Simulation summary

| Crystal | System | Theory | Remark | Result |
|---|---|---|---|---|
| CO* dissociation to C* and O* on the Mo(110) surface in the presence of preadsorbed oxygen (10.7 atoms/nm²) | simulation cell of 1.12 nm² in the surface plane | RPBE//rev-vdW-DF2 | the layer has a lower arrangement that the search missed; the layer rearranges into a higher form than its reference, and a lower one may exist | activation barrier from the adsorbed reactant 1.67 eV; reverse activation barrier from the separately adsorbed products 2.56 eV; energy of the transition state less that on the clean surface, both relative to the gas 0.84 eV |
| the reaction AlH2(Me-amd)* → AlH(Me-amd)* + H* on Ru(0001) | Me-amd: N,N'-dimethylacetamidinate | r2SCAN+rVV10//rev-vdW-DF2 | the same calculation in rev-vdW-DF2 missed its lab check | activation barrier from the adsorbed reactant 0.05 eV; energy of the transition state relative to the gas-phase reactant -4.04 eV |